Y$_{2}$Se$_{2}$S (Cmcm, no. 63) by DD-r2SCANH with spin-orbit coupling → excess of the least direct gap over the band gap by DD-r2SCANH 0.54 eV